Computed values

* CdHgSSe (P3m1), (11-20) surface, 4.2 Å film: LDA VBM depth below vacuum 5.88 eV